Task: estimate the r2SCAN result for the P63mc phase of AlN incorporating 1.3×10²¹ Te atoms per cm³ in place of 2.78% of its N atoms (periodic array of neutral dopants, at the undoped r2SCAN lattice, site symmetry m, no spin-orbit coupling) (remark: not checked against measurements; the valence band edge is ill-defined).
Answer: theoretical mean energy of the lowest majority-spin impurity band in the gap above the valence band edge 0.55 eV, theoretical bottom of the lowest majority-spin impurity band in the gap, above the valence band edge 0.16 eV, theoretical upper edge of the lowest majority-spin in-gap impurity band above the VBM 1.00 eV, electron filling of the lowest-lying majority-spin impurity band within the bandgap 100 %, Te-projected weight of the lowest spin-majority gap impurity band 41 % and Te-neighbor weight of the lowest impurity band in the majority-spin gap 7 %

Task: estimate the LAK on r2SCAN geometries result for cubic BN (F-43m) with Si on 1.56% of the N sites (1.3×10²¹ cm⁻³) (periodic array of neutral dopants, at the undoped r2SCAN lattice, site symmetry 3m, no spin-orbit coupling) (remark: not checked against measurements; another form is close in energy, and other methods may prefer it).
Answer: theoretical mean energy of the lowest majority-spin impurity band in the gap above the valence band edge 1.25 eV, theoretical bottom of the lowest majority-spin impurity band in the gap, above the valence band edge 1.00 eV, theoretical upper edge of the lowest majority-spin in-gap impurity band above the VBM 1.54 eV, electron filling of the lowest-lying majority-spin impurity band within the bandgap 100 %, Si-projected weight of the lowest spin-majority gap impurity band 24 % and Si-neighbor weight of the lowest impurity band in the majority-spin gap 31 %

Q: What does TASK on r2SCAN geometries give for InAlP2 (P-4m2) with O on 1.56% of the P sites (3.4×10²⁰ cm⁻³) (ordered alloy, periodic array of neutral dopants, at the undoped r2SCAN lattice, no spin-orbit coupling) (remark: not checked against measurements)?
A: The theoretical mean energy of the lowest majority-spin impurity band in the gap above the valence band edge is 0.53 eV, the theoretical bottom of the lowest majority-spin impurity band in the gap, above the valence band edge is 0.37 eV, the theoretical upper edge of the lowest majority-spin in-gap impurity band above the VBM is 0.58 eV, the electron filling of the lowest-lying majority-spin impurity band within the bandgap is 100 %, the O-projected weight of the lowest spin-majority gap impurity band is 12 % and the O-neighbor weight of the lowest impurity band in the majority-spin gap is 37 %.

Task: estimate the TASK on r2SCAN geometries result for 4H-SiC (P63mc) doped with 7.6×10²⁰ cm⁻³ V (1.56% of the Si sublattice) (periodic array of neutral dopants, site beside 4 C (quasi-cubic), at the undoped r2SCAN lattice, site symmetry m, no spin-orbit coupling) (remark: not checked against measurements; another form is close in energy, and other methods may prefer it).
Answer: theoretical mean energy of the lowest majority-spin impurity band in the gap above the valence band edge 1.24 eV, theoretical bottom of the lowest majority-spin impurity band in the gap, above the valence band edge 1.21 eV, theoretical upper edge of the lowest majority-spin in-gap impurity band above the VBM 1.29 eV, electron filling of the lowest-lying majority-spin impurity band within the bandgap 100 %, V-projected weight of the lowest spin-majority gap impurity band 82 % and V-neighbor weight of the lowest impurity band in the majority-spin gap 5 %

Q: What does LAK on r2SCAN+rVV10 geometries give for 2H-WSe2 (P63/mmc) with Mn on 4.17% of the W sites (6.7×10²⁰ cm⁻³) (bulk layered crystal, periodic array of neutral dopants, at the undoped r2SCAN+rVV10 lattice, site symmetry mm2, no spin-orbit coupling) (remark: not checked against measurements; another form is close in energy, and other methods may prefer it; the valence band edge is ill-defined)?
A: The theoretical mean energy of the lowest majority-spin impurity band in the gap above the valence band edge is 0.20 eV, the theoretical bottom of the lowest majority-spin impurity band in the gap, above the valence band edge is 0.13 eV, the theoretical upper edge of the lowest majority-spin in-gap impurity band above the VBM is 0.23 eV, the electron filling of the lowest-lying majority-spin impurity band within the bandgap is 100 %, the Mn-projected weight of the lowest spin-majority gap impurity band is 10 % and the Mn-neighbor weight of the lowest impurity band in the majority-spin gap is 14 %.

Task: estimate the HSE06 on r2SCAN geometries result for the P63mc phase of AlN incorporating 1.3×10²¹ Se atoms per cm³ in place of 2.78% of its N atoms (periodic array of neutral dopants, at the undoped r2SCAN lattice, site symmetry m, no spin-orbit coupling) (remark: not checked against measurements).
Answer: theoretical mean energy of the lowest majority-spin impurity band in the gap above the valence band edge 0.05 eV, theoretical bottom of the lowest majority-spin impurity band in the gap, above the valence band edge -0.16 eV, theoretical upper edge of the lowest majority-spin in-gap impurity band above the VBM 0.20 eV, electron filling of the lowest-lying majority-spin impurity band within the bandgap 100 %, Se-projected weight of the lowest spin-majority gap impurity band 26 % and Se-neighbor weight of the lowest impurity band in the majority-spin gap 6 %

Task: estimate the LAK on r2SCAN geometries result for crystalline InAlP<sub>2</sub> (P-4m2) with 6.8×10²⁰ cm⁻³ of C impurities at 6.25% Al-site occupancy (ordered alloy, periodic array of neutral dopants, at the undoped r2SCAN lattice, site symmetry m, no spin-orbit coupling) (remark: not checked against measurements; another form is close in energy, and other methods may prefer it).
Answer: theoretical mean energy of the lowest majority-spin impurity band in the gap above the valence band edge 0.41 eV, theoretical bottom of the lowest majority-spin impurity band in the gap, above the valence band edge 0.30 eV, theoretical upper edge of the lowest majority-spin in-gap impurity band above the VBM 0.49 eV, electron filling of the lowest-lying majority-spin impurity band within the bandgap 100 %, C-projected weight of the lowest spin-majority gap impurity band 31 % and C-neighbor weight of the lowest impurity band in the majority-spin gap 26 %